compound & functional & remark & ideal work of separation [J m⁻²] \\
\hline
P63/mmc Ta2GaC(0001) on P42/mnm ZnF2(100) & r2SCAN+rVV10 & this method failed a lab check: work of separation & 2.35 \\